DFT results

DFT-PBEsol run on rutile TiO2 with 1 Be for Ti and 2 F for O in 16 formula units, lowest arrangement found, stress-free, space group P1, the ideal rutile cell's axes a ≤ b, single domain at 0 K and fixed strain (remark: the same calculation in r2SCAN+rVV10 missed its lab check; the rutile cell is partly reconstructed; the rutile cell can't hold a distortion that may lower it; undoped rutile TiO2 comes out much too soft) finished: differential permittivity along c averaged over fields from −1 to +1 MV/cm = 180, induced dipole moment per unit volume at 1 MV/cm along +c or −c, whichever is dielectrically stiffer = 15.60 μC cm⁻², stored energy density at 1 MV/cm along c (stiffer field polarity) = 7.51 J/cm³, induced dipole moment per unit volume at 1 MV/cm along +c or −c, whichever is dielectrically softer = 16.01 μC cm⁻², ESD at 1 MV/cm (along c, softer polarity) = 7.54 J/cm³
DFT-PBEsol run on TiO2 with a rutile-type crystal structure, (101) film at -2% biaxial strain, space group P21/c, the ideal rutile cell's axes, single domain at 0 K and fixed strain (remark: the same calculation in r2SCAN+rVV10 missed its lab check; undoped rutile TiO2 comes out much too soft) finished: out-of-plane dielectric constant between fields of ±1 MV/cm = 314, out-of-plane ΔP at 1 MV/cm = 27.67 μC cm⁻², dielectric energy storage density under a field of 1 MV/cm perpendicular to the film = 10.71 J/cm³